WC run on CaAuMgZnGa (space group No. 5) (remark: doubtful: it includes the strain energy of another functional's geometry) finished: CaAuZn2Ga–CaAuMg2Ga mixing energy (I4mm endmembers as reference) = -15.26 meV/atom
r2SCAN+SOC run on Ca2Au2MgZn3Ga2 (space group No. 5) (remark: doubtful: the cell and its end members may not have kept one structure) finished: CaAuZn2Ga–CaAuMg2Ga mixing energy (I4mm endmembers as reference) = -2.156 meV/atom